Computed values

PBE run on zinc-blende GaN, (110) plane strained biaxially by +3%, remaining dimensions unchanged finished: conduction-band effective mass = 0.13 m₀ [measured: unstrained GaN (zincblende, F-43m): electron mass 0.15 m_e]
vdW-DF-cx run on Pb4Sb2S5Te2 [R-3m], uniaxial strain ε = -2.4% along [1-100] (remark: doubtful: the gap is so narrow that the bands may be inverted) finished: conduction-band effective mass = 0.09 m₀